Calculated properties

With DFT-r2SCAN, we obtain for hexagonal Cd$_2$Tb (space group P6/mmm, no. 191) an Im ε$_{inter}$ at ħω = 3 eV of 11 and an Im ε$_{inter}$ at ħω = 5 eV of 7.8.

Calculations on rhombohedral GaIn$_{12}$Mg$_6$ (space group R$\bar{3}$, no. 148) with DFT-r2SCAN yield an In 5s contribution to N(E$_F$) in states per eV per In atom of 0.13, an In 5p contribution to N(E$_F$) in states per eV per In atom of 0.40, a Ga 4s contribution to N(E$_F$) in states per eV per Ga atom of 0.12 and a Ga 4p contribution to N(E$_F$) in states per eV per Ga atom of 0.34.

With DFT-r2SCAN, we obtain for hexagonal Ti$_5$Y (space group P$\bar{6}$2m, no. 189) an average Bader charge of Y of 1.10 e and an average Bader charge of Ti of -0.22 e.

Calculations on Ca2Co2Rh3B4 (space group Fmmm) with DFT-r2SCAN yield a reflectance at 450 nm of 47 %, a reflectance at 550 nm of 49 %, a reflectance at 633 nm of 52 % and a reflectance at 650 nm of 52 %.

With r²SCAN shifted to the HSE06 gap, we obtain for Ba3In2TeO9 (space group Immm) a static index of refraction (electronic only) of 2.01, an electronic dielectric constant of 4.04, a real part of the complex refractive index at 589 nm of 2.08, a birefringence Δn at long wavelengths of 0.012, a birefringence at 589 nm of 0.004 and a direct absorption edge (α = 1 μm⁻¹) of 2.79 eV.

With DFT-r2SCAN, we obtain for tetragonal AlGaAg$_2$La (space group P4/nmm, no. 129) an average volume of lanthanum atoms by Bader partitioning of 23.5 Å3, an average volume of silver atoms by Bader partitioning of 25.5 Å3, an average volume of gallium atoms by Bader partitioning of 18.7 Å3 and an average volume of aluminum atoms by Bader partitioning of 13.4 Å3.

Calculations on monoclinic Al$_9$Pd$_3$La$_2$ (space group C2/c, no. 15) with DFT-r2SCAN yield an EFG tensor eigenvalue V$_{zz}$ for La of 0.85 ×10²¹ V/m², an EFG asymmetry parameter η at the La site of 0.83, an absolute value of the nuclear quadrupole coupling constant of lanthanum of 4.22 MHz and a La NQR frequency ν$_{NQR}$ (highest line) of 0.838 MHz.

With r²SCAN+rVV10, we obtain for monoclinic C$_{18}$H$_{16}$FNO (space group P2$_1$, no. 4) an electron effective mass m$_e$* along the a direction of 1.8 m0 and an electron effective mass along [010] of 2.9 m0.

With DFT-r2SCAN, we obtain for orthorhombic PaScAgS$_4$ (space group Imma, no. 74) an average Bader charge of Ag of 0.50 e, an average Bader charge of Sc of 1.87 e, an average Bader charge of Pa of 2.25 e and an average Bader charge of S of -1.16 e.

Calculations on rhombohedral Mo$_9$Tl$_2$S$_{11}$ (space group R$\bar{3}$, no. 148) with DFT-r2SCAN yield a magnetisation μ$_{0M}$ of 0.031 T and a P(E$_F$) of -25 %.

With r²SCAN+rVV10, we obtain for CsUH2Br8 (space group P-1) an effective mass of electrons of 25.00 m0.

Calculations on Ca4YSe5 (space group I4/mmm) with r²SCAN+rVV10 yield a shortest Y–Se bond length of 2.89 angstrom and a shortest Ca–Se bond length of 2.93 angstrom.

With DFT-r2SCAN, we obtain for monoclinic InIrBa$_3$ (space group P2$_1$/c, no. 14) a Ba 5d contribution to N(E$_F$) in states per eV per Ba atom of 0.63, an Ir 5d contribution to N(E$_F$) in states per eV per Ir atom of 0.68, an In 5s contribution to N(E$_F$) in states per eV per In atom of 0.021 and an In 5p contribution to N(E$_F$) in states per eV per In atom of 0.96.

Calculations on cubic CdPbCs$_2$F$_6$ (space group Fm$\bar{3}$m, no. 225) with DFT-r2SCAN yield an E$_{form}$ of -2.72 eV/atom.

With DFT-r2SCAN, we obtain for tetragonal AlPd$_{12}$Sc$_3$ (space group P4/mmm, no. 123) a reflectance at 450 nm of 69 %, a reflectance at 550 nm of 59 %, a reflectance at 633 nm of 53 % and a reflectance at 650 nm of 52 %.

With r²SCAN+rVV10, we obtain for triclinic C$_{13}$H$_8$Br$_3$NO (space group P$\bar{1}$, no. 2) an EFG tensor eigenvalue V$_{zz}$ for O of 13.4 ×10²¹ V/m², an EFG asymmetry parameter η at the O site of 0.33, an absolute value of the nuclear quadrupole coupling constant of oxygen of 8.26 MHz, an O NQR frequency ν$_{NQR}$ (highest line) of 2.43 MHz, an EFG tensor eigenvalue V$_{zz}$ for N of -7.71 ×10²¹ V/m² and an EFG asymmetry parameter η at the N site of 0.01.

Calculations on tetragonal GaPd$_4$Ca$_2$Si$_3$ (space group P$\bar{4}$m2, no. 115) with DFT-r2SCAN yield an average Bader charge of Ca of 1.43 e, an average Bader charge of Pd of -0.99 e, an average Bader charge of Ga of 0.33 e and an average Bader charge of Si of 0.26 e.

Calculations on monoclinic Ir$_4$Mg$_7$La$_3$ (space group C2/m, no. 12) with DFT-r2SCAN yield a La 5d contribution to N(E$_F$) in states per eV per La atom of 0.60, a La 4f contribution to N(E$_F$) in states per eV per La atom of 0.070 and an Ir 5d contribution to N(E$_F$) in states per eV per Ir atom of 0.27.

Calculations on triclinic C$_{20}$H$_{16}$F$_8$I$_4$O$_4$ (space group P$\bar{1}$, no. 2) with r²SCAN+rVV10 yield a n(C 2p) per atom summed over filled states of 2.5, a centroid of the occupied C 2p PDOS (E$_{VBM}$ = 0) of -5.54 eV, a n(H 1s) per atom summed over filled states of 0.7, a centroid of the occupied H 1s PDOS (E$_{VBM}$ = 0) of -5.15 eV, a n(O 2p) per atom summed over filled states of 4.5 and a centroid of the occupied O 2p PDOS (E$_{VBM}$ = 0) of -3.67 eV.

Calculations on tetragonal Ag$_3$SbSe$_4$ (space group I$\bar{4}$2m, no. 121) with r²SCAN+rVV10 yield a calculated density of 5.82 g/cc.

With r²SCAN+rVV10, we obtain for triclinic C$_9$H$_7$ClF$_3$NO$_4$S (space group P$\bar{1}$, no. 2) an effective mass of electrons of 4.00 m0.

With DFT-r2SCAN, we obtain for monoclinic MoYN$_3$ (space group P2$_1$/m, no. 11) an electron DOS mass m$_{de}$ of 1.0 m0, a CB effective density of states at 300 K of 2.6e+19 cm^-3, a splitting between the lowest and second-lowest conduction bands of 0.70 eV, an effective hole mass of 0.93 m0, a m*$_{DOS}$,h of 2.3 m0 and a hole effective density of states (Nv) at 300 K of 8.7e+19 cm^-3.

With r²SCAN+rVV10, we obtain for monoclinic C$_7$H$_7$NO$_2$ (space group P2$_1$, no. 4) an average volume of carbon atoms by Bader partitioning of 8.8 Å3, an average volume of hydrogen atoms by Bader partitioning of 5.4 Å3, an average volume of oxygen atoms by Bader partitioning of 17.2 Å3 and an average volume of nitrogen atoms by Bader partitioning of 14.3 Å3.

Calculations on tetragonal MnSr$_3$O$_5$ (space group I4/mcm, no. 140) with r²SCAN+U yield a stiffness matrix element C$_{11}$ of 144 GPa, a stiffness matrix element C$_{12}$ of 45.5 GPa, a stiffness matrix element C$_{13}$ of 66.4 GPa, a stiffness matrix element C$_{33}$ of 170 GPa, a stiffness matrix element C$_{44}$ of 47.8 GPa and a stiffness matrix element C$_{66}$ of 51.0 GPa.